Computed values

According to rVV10, GeBi4Te7 [No. 164] (ε = -2.25% along [1-100], all other strain components zero) has a mean nearest-neighbour distance of 3.090 Å, a shortest Te–X distance (X in the first shell) of 3.031 Å and a longest Te–neighbour distance in the first coordination sphere of 3.314 Å.

At the DFT-PBEsol level, GaBO2S [No. 46] (+3.6% shear deformation between [010] and [001]) shows a mean nearest-neighbour distance of 1.668 Å, a shortest B–X distance (X in the first shell) of 1.365 Å and a longest B–neighbour distance in the first coordination sphere of 1.418 Å.

At the PBE+D3(BJ) level, ordered Mg0.5Zn0.5Cl2 [No. 12] (+1.6% biaxial strain parallel to (100), zero out-of-plane strain) shows a mean nearest-neighbour distance of 2.495 Å, a shortest Cl–X distance (X in the first shell) of 2.491 Å and a longest Cl–neighbour distance in the first coordination sphere of 2.521 Å.

According to DFT-PBEsol, GeSi2O6 [No. 21] (+1.6% biaxial strain parallel to (001), zero out-of-plane strain) has a mean nearest-neighbour distance of 1.638 Å, a shortest Ge–X distance (X in the first shell) of 1.741 Å and a longest Ge–neighbour distance in the first coordination sphere of 1.741 Å.

According to DFT-PBEsol, Ba2LaNbO6 [No. 12] (-3.6% biaxial strain parallel to (001), zero out-of-plane strain) has a mean nearest-neighbour distance of 2.129 Å, a shortest Ba–X distance (X in the first shell) of 2.589 Å and a longest Ba–neighbour distance in the first coordination sphere of 2.678 Å.

At the DFT-PBEsol level, SnTiO4 [No. 164] (remark: doubtful) shows a mean nearest-neighbour distance of 1.831 Å.

At the rev-vdW-DF2 level, Sn3CdO4 [No. 8] (lattice parameters set to Sn3GeO4 values) shows a mean nearest-neighbour distance of 2.203 Å and an average of the 2 shortest interatomic distances from the Cd site of 2.305 Å.

At the DFT-r2SCAN level, barium monoferrite (BaFe2S4) [No. 87] (+2.4% biaxial strain parallel to (001), zero out-of-plane strain) shows a mean nearest-neighbour distance of 2.385 Å, a shortest Ba–X distance (X in the first shell) of 3.351 Å and a longest Ba–neighbour distance in the first coordination sphere of 4.181 Å.